At the hybrid DFT (HSE06) level, the (010) surface plane of arsenopyrite-type FeAsSe (film thickness 14.5 Å) shows an IP of 4.77 eV.

According to DFT (r2SCAN), a neutral Zn vacancy in ScZnIn2 in Cmcm (32-atom cell) has a N(E) within ~0.4 eV of E_F of 0.439 states/eV per atom.